Formula & Space group & System & Functional & Remark & Result \\
\hline
(010)-oriented orthorhombic BiRhO$_3$ surface & Pnma, orthorhombic & top layer a half-occupied layer of BiO, then O, from the bulk band edges & HSE06 & - & E$_{vac}$ − E$_{CBM}$ 3.11 eV \\
orthorhombic KF·2H$_2$O & Pmc2$_1$, orthorhombic & native F interstitial & r²SCAN+rVV10 with HSE06 band edges & - & number of unpaired spins in charge state +1 0.00; number of unpaired spins in charge state 0 1; number of unpaired spins in charge state -1 0.00 \\
monoclinic BaMg$_3$TiN$_4$ & Cm, monoclinic & N vacancy, 2a (0.62, 0, 0.37) & r²SCAN with HSE06 band edges & further charges may be stable & photoluminescence linewidth at room temperature for recombination of a conduction-band electron with the defect in charge state +2 0.45 eV \\
InAl3N4 & Cm & Al vacancy, site 2a at 0.75 0 0.09 & r²SCAN with HSE06 band edges & further charges may be stable & ε(−2/−3) − E$_v$ 2.48 eV; E$_c$ − ε(−2/−3) 1.02 eV \\
(110)-oriented monoclinic Tl$_2$Sn$_2$S$_3$ surface & C2/c, monoclinic & top layer Tl, then S, from the bulk band edges & r²SCAN+rVV10 & - & ionisation energy 4.46 eV \\
orthorhombic Ca$_2$VO$_4$Cl & Pbcm, orthorhombic & antisite O on the Cl sublattice, Δμ at the growth limit of lowest defect ΔH$_f$ & r²SCAN with HSE06 band edges & - & energy of formation for net charge +2 with the electron chemical potential at the VBM 0.12 eV; energy of formation for net charge +1 with the electron chemical potential at the VBM 0.24 eV; energy of formation for net charge 0 with the electron chemical potential at the VBM 1.66 eV; energy of formation for net charge -1 with the electron chemical potential at the VBM 4.24 eV \\
orthorhombic SrLaInO$_4$ & Pca2$_1$, orthorhombic & Mg on the La site & r²SCAN with HSE06 band edges & - & ε(0/−1) − E$_v$ 1.04 eV; E$_c$ − ε(0/−1) 3.27 eV \\
BaIrIn4 & Pmma & (100) surface, ending in half a plane of In over In and BaIrIn & r2SCAN & - & work function φ 3.93 eV \\
orthorhombic Ca$_3$InP$_3$ & Pnma, orthorhombic & antisite In on the P sublattice, 4c (0.05, 0.25, 0.37) & r²SCAN with HSE06 band edges & - & zero-phonon line energy E$_{ZPL}$ for capture of an electron by the defect with charge 0 1.01 eV; reorganization energy for electron capture by the q = 0 defect 0.29 eV; average phonon energy ⟨ħω⟩ for electron trapping at a defect of charge 0 26 meV; Huang–Rhys factor S (lower bound, electron capture, q = 0) 11.4; classical activation energy for non-radiative electron capture by a centre of charge 0 0.44 eV; PL band maximum ħω_max for radiative capture of a CBM electron in charge state 0 0.72 eV \\
tetragonal Ta$_4$Co$_5$As$_5$ & I$\bar{4}$, tetragonal & Sn on the As site, 8g site at (0.09, 0.21, 0.75) & r²SCAN with HSE06 band edges & further charges may be stable & number of unpaired spins in charge state 0 1; number of unpaired spins in charge state -1 0.00 \\
Ag2BeSiSe4 & I-4 & Ni on Be's site, in the growth that favours it most & r²SCAN with HSE06 band edges & - & defect formation energy at mid-gap 0.27 eV \\
(001)-oriented tetragonal LaAu$_3$In$_4$ surface & P4/mmm, tetragonal & top layer a half-occupied layer of Au, then 2 In & r2SCAN & - & tensile surface stress τ averaged over in-plane directions 0.2 N/m \\
rhombohedral ordered ZnTe$_{0.5}$Se$_{0.5}$ & R3m, rhombohedral & antisite Te on the Zn sublattice, 3a (0, 0, 0) & r²SCAN+rVV10 with HSE06 band edges & - & zero-phonon line energy E$_{ZPL}$ for capture of an electron by the defect with charge +1 0.93 eV; reorganization energy for electron capture by the q = +1 defect 0.37 eV; average phonon energy ⟨ħω⟩ for electron trapping at a defect of charge +1 16 meV; Huang–Rhys factor S (lower bound, electron capture, q = +1) 23.2; classical activation energy for non-radiative electron capture by a centre of charge +1 0.22 eV; PL band maximum ħω_max for radiative capture of a CBM electron in charge state +1 0.56 eV \\
(001)-oriented monoclinic CsOH·3H$_2$O surface & P2$_1$/c, monoclinic & top layer H, then H & r²SCAN+rVV10 & - & tensile surface stress τ averaged over in-plane directions 0.4 N/m \\
YOF & Pnma & F vacancy & r²SCAN with HSE06 band edges & further charges may be stable & ε(+1/0) − E$_v$ 4.40 eV; E$_c$ − ε(+1/0) 2.25 eV; ε(0/−1) − E$_v$ 5.24 eV; E$_c$ − ε(0/−1) 1.42 eV \\
orthorhombic TiCl$_2$F & Immm, orthorhombic & - & r²SCAN+U+rVV10 & - & layer thickness between outermost atomic planes 3.39 angstrom; bulk layer spacing d 5.90 angstrom; shortest interlayer contact 3.65 angstrom \\
wurtzite AlN & P63mc & Ge on Al's site next to Zr on Al's site & r2SCAN & the host may rearrange around Ge_Al–Zr_Al(-2) & pairing energy (isolated defects minus complex) for $\mathrm{Ge_{Al}}$′ + $\mathrm{Zr_{Al}}$′ ⇌ ($\mathrm{Ge_{Al}}$–$\mathrm{Zr_{Al}}$)′′ 1.30 eV \\
alpha-MoO$_3$ & Pnma, orthorhombic & S on the O site, 4c (0.23, 0.25, 0.03) & r²SCAN+rVV10 with HSE06 band edges & further charges may be stable & 0–0 transition energy for hole capture starting from charge state 0 1.65 eV; reorganisation energy λ for hole capture by a centre of charge 0 0.89 eV; mean phonon energy ħω for hole capture at q = 0 57 meV; classical activation barrier to radiationless hole capture at a centre of charge 0 0.16 eV; emission peak energy for radiative hole capture in charge state 0 0.76 eV; spectral width of the emission at room temperature (h⁺ capture, initial q = 0) 0.59 eV \\
(111)-oriented cubic MgNi$_2$Sn surface & Fm$\bar{3}$m, cubic & top layer a half-occupied layer of Mg, then Ni & r2SCAN & - & work function φ 3.47 eV \\
(110)-oriented tetragonal ordered Sr$_{0.8}$Ca$_{0.2}$Te surface & I4/mmm, tetragonal & top layer Sr$_4$CaTe$_5$, then Sr$_4$CaTe$_5$ & r²SCAN+rVV10 & - & surface energy per unit area 0.42 J m⁻² \\
ilmenite MgSnO$_3$ & - & O vacancy, Δμ at the growth limit of lowest defect ΔH$_f$ & r²SCAN with HSE06 band edges & further charges may be stable & defect formation energy at mid-gap 1.11 eV \\
(110)-oriented cubic Laves phase CaPd$_2$ surface & - & top layer Pd, then CaPd & r2SCAN & - & work function φ 4.05 eV \\
orthorhombic Ag$_2$SnTeS$_2$ & Imm2, orthorhombic & neutral Te vacancy, μ_Te at the Te-rich limit & r²SCAN+rVV10 & - & unrelaxed defect formation energy 2.50 eV; change in net magnetic moment 0.0 Bohr magnetons \\
(100)-oriented A15 Mo$_3$Si surface & Pm$\bar{3}$n, cubic & top layer Mo, then Mo$_2$Si & r2SCAN & - & work function φ 3.98 eV \\